Calculated properties

Compound, Symmetry, System, Functional, Remark, Isotropic hyperfine parameter a(⁶⁹Ga) [MHz], Dipolar hyperfine coupling T(⁶⁹Ga) (A∥ = A_iso + 2T) [MHz]
alpha-GaN, -, "iron–hydrogen complex (Fe(Ga)–H(i)), charge +1, spin 5/2, about C3v symmetry, nucleus: Ga with 4 N at 1.94 to 1.95 Å, 3.32 Å from the atom with the most spin, mean of 6 alike", DFT-HSE06, the isotropic part lacks core polarization, 8.30, 1.31
InGaZnO4, "P2/m, No. 10", "hafnium–oxygen complex (Hf(In)–O(i)), Ga and Zn ordered in rows, charge +2, spin 1/2, on the In site with 6 O at a mean 2.19 Å, about Cs symmetry, nucleus: Ga with 5 O at 1.86 to 2.22 Å, 2.22 Å from the atom with the most spin", PBEsol on HSE06 geometries, the isotropic part lacks core polarization, -3.21, 0.41
monoclinic Ga2O3, -, "interstitial nitrogen (N(i)), charge +2, spin 1/2, about C1 symmetry, nucleus: Ga with 6 O at 1.91 to 2.17 Å, 3.28 Å from the atom with the most spin", r2SCAN on HSE06 geometries, the isotropic part lacks core polarization; in a test radical the isotropic part was over 25% off the all-electron value, 39.3, 3.60